Compound	Space group	Theory	Calculated band gap [eV]
Be4SiC3N8	No. 5	HSE06	4.58
HfVW2	No. 65	HSE06	0.00